Calculated properties

r2SCAN+rVV10 gives an O atom (in O3; bonded to O, and to C of the surface) of reacted O3 (turned into CH3O3 (with CH3 from the slab, on Si)) on amorphous SiO2 bearing 2.1 trimethylsiloxy (OSiMe3) groups and 2.1 OH per nm² (areal coverage of 0.69 per square nanometer) (remark: one small patch, and a learned potential made the glass; the surface is metastable, as it has a lower form; other products may be lower) a bond length O-O of 1.42 Å, a bond length O-C (to the surface) of 1.43 Å and a height above the adsorbate-free surface's top heavy atom of 0.1 Å.

HSE06 at r2SCAN's lattice gives the Ti_Hf–O_i center in ferroelectric orthorhombic hafnium(IV) oxide (defect charge 0, O site with CN = 3, C1 point symmetry) (remark: the structure may be metastable in r2SCAN) a bond length O-O (at the defect) of 1.410 Å.

HSE06 at r2SCAN's lattice gives the O_i–O_i center in ordered Hf0.5Zr0.5O2 (Pc) (orthorhombic (polar), (001) planes occupied alternately by Hf and Zr, defect charge 0, O site with CN = 3, C1 local symmetry) (remark: the structure may be metastable in r2SCAN) a bond length O-O (the shortest at the defect) of 1.419 Å and a bond length O-O (the 2nd shortest at the defect) of 1.422 Å.

r2SCAN+rVV10 gives an O atom (bonded to O, and to 2 Cu of the surface; one of 2 alike) of intact adsorbed O2 on Cu(100) (clean surface) (areal coverage of 0.99 per square nanometer) a bond length O-O of 1.50 Å, a bond length O-Cu (to the surface) of 1.93 Å and a height above the adsorbate-free surface's top heavy atom of 1.4 Å.

PBEsol at r2SCAN's lattice gives the Ge_Zr–O_i center in monoclinic zirconium(IV) oxide (P21/c) (defect charge 0, O site with CN = 4, C1 point symmetry) (remark: the structure may be metastable in r2SCAN) a bond length O-O (at the defect) of 1.428 Å.

PBEsol at r2SCAN's lattice gives the point defect O_i in periclase (magnesium monoxide) (q = 0, point group D3d) a bond length O-O (at the defect) of 1.421 Å.